Task: estimate the PET-MAD-S 1.6 (machine-learned potential) result for TiNbZn2 [P4/mmm] (under uniaxial strain of +1% in the [100] direction) (remark: without LO-TO splitting).
Answer: top optical phonon 291 cm⁻¹